Computed values

amorphous SiO2 with 4.1 OH per 100 Å² of surface, reaction O-H* + Ru(EtCp)2 → O-Ru(EtCp)* + EtCpH (Ru(EtCp)2 = bis(ethylcyclopentadienyl)ruthenium) at a full inhibitor layer of benzotriazole (bound by benzotriazole + OH* → C6H4N3* + H2O; 2.1 per nm²), at a gas pressure of 10 Pa, in a 1.45 nm² simulation cell by transition-state theory on r²SCAN+rVV10 (remark: not checked against measurements; an unconfirmed saddle; one patch of a glass that a learned potential made; the slab has a lower form; with estimated vibrations) → Arrhenius parameter Ea for the rate constant from the adsorbed state at 250 °C 2.48 eV, log10(ν / s⁻¹) of the reaction out of the adsorbed state at 250 °C 11.1, log10[k(250 °C)/s⁻¹] for the adsorbed precursor state reacting -12.8, log10(k_−1/s⁻¹) for the reverse step at 250 °C 5.4, log10 of the reactive sticking probability at 250 °C -22.1